crystal  symmetry  case  functional  remark  result
initially bare TiN(100), then modified (N replaced by 3 Cl: 1.4 per nm²)  -  recoil ejection of Cl from the surface, kick along the outward normal to the Cl atom, which has 1 Cl-Ti bond to the surface and is outermost, 0.71 nm² cell at 0 K, one trajectory after a recoil of 4.37 eV  r²SCAN molecular dynamics  the fragment may still share charge with the slab where its flight was stopped  surface-normal KE of Cl (t = 10.64 fs) 3.66 eV; surface-normal KE of Cl (t = 23.6 fs) 2.62 eV; surface-normal KE of Cl (t = 39.05 fs) 1.83 eV; surface-normal KE of Cl (t = 55.89 fs) 1.39 eV; surface-normal KE of Cl (t = 72.73 fs) 1.17 eV
hydroxylated monoclinic HfO2(-111) with terminal and bridging OH densities of 2.3 and 2.3 nm⁻² respectively  -  band of the O-H stretch of OH bonded to Hf (one mode per cell) at the reacting site before the step O-H* + Hf(OMe)4 → O-Hf(OMe)3* + MeOH, 1.3 nm² cell  PBEsol  such values missed their lab check in r2SCAN+rVV10  harmonic frequency 3704 cm⁻¹
clean Ru(0001) surface  -  reaction HfCp2Cl2 → C10H9Cl2Hf* + H* (by C-H scission; HfCp2Cl2 = dichlorobis(cyclopentadienyl)hafnium) at a full inhibitor layer of bis(dimethylamino)dimethylsilane (bound by SiMe2(NMe2)2 → SiC6H17N2* + ½ H2; 1.9 per nm²), 1.57 nm² cell  r²SCAN+rVV10  not checked against measurements; an unconfirmed saddle; the inhibitors move aside, over an unknown barrier  ΔE‡ relative to the separated reactants 0.75 eV; Ea from the adsorbed state 1.41 eV; ETS(inhibited) − ETS(uninhibited), each at its best site 2.85 eV
rutile GeO2  P42/mnm  Cl on O's site, charge +1, no free-carrier scattering, 1e20 defects/cm³  HSE06 (partly with r²SCAN force constants) + T-matrix and Boltzmann transport  the same calculation in r2SCAN missed its lab check on dopants that give free carriers; the defect's scattering is probably a little low; rough, as an atom is too loosely held to be harmonic  300 K lattice thermal conductivity k⊥c 34.6 W m-1 K-1; κph(300 K) along c 57.6 W m-1 K-1
clean W(110) surface  -  reaction Ru(EtCp)(dmpd) → C14H19Ru* + H* (by C-H scission; Ru(EtCp)(dmpd) = (2,4-dimethylpentadienyl)(ethylcyclopentadienyl)ruthenium), 1.13 nm² cell  r²SCAN+rVV10  this method missed its lab check on barriers; crowded by its periodic images; from a constrained structure, not a true saddle; the adsorbed molecule has a nearly broken bond  Ea from the adsorbed state 2.24 eV
AlOF in amorphous form  -  vacancy left by removing a top Al atom (originally bonded to 4 F and 2 O) and 3 F, in a rebuilt form of the surface, 1.39 nm² cell  rev-vdW-DF2//r²SCAN+rVV10  not checked against measurements; one site of one small amorphous model  change in energy once the other metal atoms can change sites -0.59 eV
bare (-111) surface of monoclinic ZrO2  -  surface Zr atom (bonded to 5 O, and to 2 F of the adsorbate; 0.8 Å below the adsorbate-free surface's top heavy atom) beside reacted ClF3 (split into ClF (on O and Zr) and 2 × F (on Zr)), coverage 0.75 per nm²  PBEsol ΔSCF on r²SCAN+rVV10 geometries  its lab check passed, but had no case like this; other products may be lower; less sure for a transition metal in a compound  Zr 3d5/2 chemical shift referenced to the substrate's own Zr 3d5/2 line 0.20 eV
zinc- and hafnium-codoped wurtzite Al0.75Sc0.25N, with 4.17% and 4.17% of cation sites occupied, respectively  -  stress-free, one quasi-random Al32Sc12Hf2Zn2N48 cell, single domain  HSE06  not checked against measurements  piezoelectric coefficient e33 2.35 C/m²; piezoelectric coefficient e31 -0.69 C/m²; piezoelectric coefficient e15 -0.28 C/m²; piezoelectric stress constant e31,f of a clamped thin film -2.04 C/m²
transfer of one fluorine atom from adsorbed Mo(NH2)F4 to the Mo/N-terminated β-Mo2N(001) surface to leave adsorbed Mo(NH2)F3  -  -  RPBE//rev-vdW-DF2  this method puts whole depositions too far uphill  ΔrE for separately adsorbed species -0.21 eV
hydrogen transfer to the surface (Si2H6* → SiH3SiH2* + H*) on Si-terminated CoSi2(111) with an initial Si adatom density of 16.1 nm⁻²  -  1.12 nm² cell  harmonic transition-state theory on optB88-vdW//rev-vdW-DF2  the same calculation in rev-vdW-DF2 missed its lab check on clean surfaces' barriers  base-10 logarithm of the forward reaction rate constant in s⁻¹ at 200 °C 6.2; base-10 logarithm of the forward reaction rate constant in s⁻¹ at 300 °C 7.3; base-10 logarithm of the forward reaction rate constant in s⁻¹ at 400 °C 8.0; log10(k_rev/s⁻¹) at 300 °C, per site at unit coverages 0.0; log10 of the reaction probability per gas-surface collision at 300 °C -4.4
surface reaction Al(CH3)3Cl(ads) + MoO2Cl(ads) → Al(CH3)2Cl(ads) + MoO2(CH3)Cl(ads) on Mo(321)  -  -  optB88-vdW//rev-vdW-DF2  the same calculation in rev-vdW-DF2 missed its lab check; close to its periodic image, so may depend on the cell's size; the barrier may be far too high, as the path may not begin at the reactant's lowest pose; only an estimate, as no saddle converged  energy barrier measured from the isolated adsorbed reactants 0.17 eV
Si(100)-2×1:H, with a single H on every dimer atom  -  MoO2Br2 adsorbed, 1.18 nm² cell, gas at 10 Pa  transition-state theory on r²SCAN+rVV10  not checked against measurements  lg θeq for molecular adsorption at 250 °C, with no reactions considered -9.4
an isolated pair of neutral K and Au atoms  -  lowest electronic state found, head-on collision, by centre-of-mass energy  scalar-relativistic PBE0  not checked against measurements  distance of closest approach at 1 eV 1.984 Å; distance of closest approach at 3 eV 1.858 Å; distance of closest approach at 10 eV 1.631 Å; distance of closest approach at 30 eV 1.382 Å; distance of closest approach at 100 eV 1.099 Å; distance of closest approach at 300 eV 0.859 Å
vacancy-compensated Lu-doped Pca2₁ ZrO2, Lu on 6.25% of cation sites and vacancies on 1.56% of O sites  -  stress-free, one quasi-random Zr30Lu2O63 cell, uniform polarization reversal through the tetragonal structure  r²SCAN  not checked against measurements  ferroelectric switching barrier 30.1 meV per formula unit; energy of the switched state relative to the initial state, with the dopant sites unchanged 8.7 meV per formula unit; Ps along c (ΔP/2) 47.1 μC/cm²
the reaction CH3I* → CH3* + I* on Hf/N-terminated HfN(100)  -  -  harmonic transition-state theory on RPBE//rev-vdW-DF2  the program warned about an electronic state; no saddle, as the path falls straight to the products; a reactant or product has no intact minimum  log10(k_rev/s⁻¹) at 300 °C, per site at unit coverages -11.4
the gas-phase dissociative electron attachment e⁻ + HfF4(NMe3) → HfF3(NMe3) + F⁻  -  -  r²SCAN-D4//ωB97X-D3(BJ)  not checked against measurements  Eth (thermochemical, 0 K) 3.72 eV
Al(CH3)I2 adsorbed on the Cu(111) surface  -  -  RPBE//rev-vdW-DF2  the same calculation in rev-vdW-DF2 missed its lab check on binding energies  harmonic-oscillator adsorption free energy at 10 Pa, 200 °C 0.47 eV; harmonic-oscillator adsorption free energy at 10 Pa, 300 °C 0.73 eV; harmonic-oscillator adsorption free energy at 10 Pa, 400 °C 0.99 eV
the Σ31 (651)[-111] symmetric tilt grain boundary in bcc Nb  -  -  r²SCAN  may depend on the cell's size  radius of the largest interstitial hole, to the nearest nucleus 2.03 Å
the reaction SiH3Cl* → SiH3* + Cl* on Si-terminated C54-TiSi2(111) precovered with 10.3 Cl per nm²  -  1.36 nm² cell  optB88-vdW//rev-vdW-DF2  the same calculation in rev-vdW-DF2 missed its lab check on clean surfaces' barriers; the layer has a lower arrangement that the search missed; the barrier may be too high, as the path starts above the reactants' lowest state; the surface itself rearranges; counts from the reactant's rearranged layer; the top may be too high, as its layer is in a higher form than the reactant's; may include a further rebuilding of the surface  transition-state energy relative to the gas-phase reactant 2.12 eV
a rearranged form of bare β-Ga2O3(010), after replacing 5.1 O per nm² by 2 F each  -  1.37 nm² cell  HSE06//r²SCAN+rVV10  a rebuilt layer, which a real surface needn't reach  Ev of the slab's upper half relative to E_vac -9.45 eV; E_LUMO − E_vac for the upper half of the slab -4.04 eV
amorphous multicomponent oxide with In, Ga and Zn cations in a mole ratio of 2:1:3  -  O atom (bonded to 2 In and 2 Zn; 2.39 Å from the defect) at interstitial H (charge -1; as a hydroxyl; nearest metals Ga at 2.4 Å, Zn at 2.5 Å, Zn at 2.5 Å, In at 2.5 Å and Zn at 2.6 Å)  r²SCAN  not checked against measurements; a learned potential made the glass; it may ionize in a larger cell; metals trap two of the electrons, and in HSE06 such forms are almost never as stable as charge +1; includes a lasting rearrangement of the glass; without the cell's charged background, about 0.2 eV higher per unit of positive charge; with the core hole its sign may differ  initial-state O 1s core-level binding energy shift relative to the O average in the defect-free film -0.56 eV; initial-state ΔBE(O 1s) vs. the same atom without the defect -0.26 eV
4H-silicon carbide  -  point defect W_i, 4H polytype, charge +1, spin 1/2, about C3v symmetry, nucleus: W with 6 C at 2.19 to 2.31 Å and 6 Si at 2.21 to 2.55 Å, part of the defect and with the most spin  HSE06  transition-metal guests' couplings missed their lab check; much of the isotropic part may be the PAW potential's error; the PAW potential made test molecules' isotropic parts too large; the orbital term is left out, and may be large; the isotropic part lacks core polarization; in a test radical the isotropic part was over 25% off the all-electron value  ¹⁸³W A-tensor principal component with the smallest absolute value -57.9 MHz; ¹⁸³W A-tensor principal component with the second-largest absolute value -111 MHz; largest-magnitude principal value of the ¹⁸³W hyperfine tensor -111 MHz
threefold-coordinated Si atom with one dangling bond and three Si neighbours, near the interface between HfO2 and Si(001)  -  0.7 Å into the Si from interface 2, the lower (001) face of Si against HfO2, total charge +1, reaction: Si-H → bare Si + H in a nearby bond  HSE06 + transition-state theory with a kT/h prefactor  one path at one site in one model; the atom ends bonded to another, not bare; the products have a lower arrangement; a carrier stays in the bands, so the reacting atoms have another charge; this method missed its lab check  log10 kr (s⁻¹, ZPE-corrected, T = 125 °C) 6.8; log10 kr (s⁻¹, ZPE-corrected, T = 400 °C) 9.5
Mo/o-Hf0.5Zr0.5O2/Mo stack in short circuit ((001)-oriented Pca2_1 film, (110)-oriented metal)  -  8 cation planes thick, ordered alloy, bcc Mo strained to fit the film, abrupt single-domain model, polarization counted from cubic fluorite, with W in place of all the outermost cations and 1 O added for each outermost cation at its top interface  LDA on r²SCAN+rVV10 geometries  not checked against measurements; such voltages were far off in lab checks, mostly with the wrong sign  built-in voltage Vbi (top minus bottom electron barrier, D = 0) 0.29 V
BPSG oxide with atomic ratios B/Si = 3/14 and P/Si = 2/14 (simulation cell Si28B6P4O75)  -  reaction B-O + HCl → B-Cl + H-O of one molecule with one B-O bond, at one 1.36 Å bond picked as typical, with the attacked B bonded to 3 O, and the leaving O to 1 B and 1 Si at an angle of 137° to the bond  r²SCAN+rVV10  this method missed its lab check on reaction energies; the glass is a bond-switching model; the attacked bond doesn't fully break  energy of reaction from the separated gas molecule and glass, negative when energetically favored 0.32 eV
CoSi(100) slab with one Ti atom substituted at the Si site 0.6 Å below its Co/Si-terminated surface  -  -  RPBE on rescaled rev-vdW-DF2 geometries  the same calculation in rev-vdW-DF2 missed its lab check on pure metals  E_seg (vs. equivalent site 4.4 Å deep, negative when this site is preferred) -0.20 eV
the gas-phase ion-pair formation e⁻ + HfH2 → HfH⁺ + H⁻ + e⁻  -  -  PBE0-D3(BJ)//ωB97X-D3(BJ)  not checked against measurements  Eth (thermochemical, 0 K) 9.08 eV
As-doped Rh(110) (one substitutional dopant, site 1.2 Å below the surface)  -  As relaxes off the site  r²SCAN+rVV10 on rescaled rev-vdW-DF2 geometries  the same calculation in rev-vdW-DF2 missed its lab check on pure metals  substitutional incorporation energy (As source: gaseous AsH3 minus 3/2 H2, Rh sink: crystalline Rh) -2.06 eV; E_seg (vs. equivalent site 5.2 Å deep, negative when this site is preferred) -1.21 eV
H2O on GaN(0001) covered by F at three-quarters of a monolayer, counted per top Ga atom  -  coverage 0.95 per nm², intact  r²SCAN+rVV10  the slab has an unscreened polarization field; a bond of the surface opens  min. d(O–Ga), adsorbate O to surface Ga 1.93 Å; minimum H-bond length, adsorbate O-H···F (H···acceptor distance) 1.72 Å; largest O-H bond length change upon adsorption 0.029 Å
reaction of HBr with MoO2(OH)–OMoO2OH (model compound for MoO3) that cleaves the Mo–O linkage in aqueous solution  -  3 further explicit waters, etchant at 1 mol/L, its parts already together, a path on which the metal first binds the new group  ωB97M-V/SMD//B3LYP-D4  this method missed its lab check; includes the metal's uptake of water; the metal may hold too few waters; forms with a further bridge, which can be much lower, were left out  Gibbs energy change ΔG for forming the prereaction complex from the separated reactants at 25 °C 6.8 kJ/mol; G(TS1) − G(separated reactants) for Mo–Br formation at 25 °C 26.6 kJ/mol; ΔG of the intermediate vs. separated reactants (bond intact, new ligand other than H2O on the metal, 25 °C) 21.3 kJ/mol; ΔG(separated reactants → product complex) at 25 °C 37.4 kJ/mol
an intermediate of the gas-phase ligand exchange Mo(CH2CHCH2)Cp(CO)2 + BH3 → MoHCp(CO)2 + BH2CH2CHCH2  -  singlet, with both the old and the new bonds  PBE0-D3(BJ)//ωB97X-D3(BJ)  not checked against measurements  ΔH_298 with respect to the isolated reactants -66.5 kJ/mol
α-aluminum oxide  R-3c  vacancy-mediated Sc diffusion on the Al sublattice, path: the lowest for long-range travel, charge -3  r²SCAN  a rival form or path lies close; not checked against measurements  migration energy Em at ΔV/V0 = -1.5% (hydrostatic) 2.594 eV; migration energy Em at ΔV/V0 = +1.5% (hydrostatic) 2.361 eV; diffusion barrier at -2% equibiaxial strain in the (001) plane 2.640 eV; diffusion barrier at +2% equibiaxial strain in the (001) plane 2.263 eV; diffusion barrier for the most favourable orientation under uniaxial [100] loading, strain -1% 2.418 eV; diffusion barrier for the most favourable orientation under uniaxial [100] loading, strain +1% 2.360 eV